DFT results

| Crystal | Space group | Case | Functional | Volume [Å3/atom] |
|---|---|---|---|---|
| HfSiC2 | P3m1 | -0.8% [1-100] uniaxial strain | SevenNet-0 (machine-learned potential) | 12.9 |